formula	symmetry	case	functional	result	experiment
zincblende InP(110)	No. 216	6.3 Å slab	HSE06@PBE	computed band gap Eg 1.3 eV	bulk InP (F-43m): band gap = 1.29 eV (298 K)
Sn2SO3	No. 166	neutral Sn interstitial, 24-atom cell, chemical potentials of the pure elements	GGA-PBEsol	formation enthalpy 1.2 eV	-